We ran HSE03 on the InSeO3F(010) surface in P21/m, #11 (t_film = 10.2 Å) and found that its calculated Eg is 3.93 eV.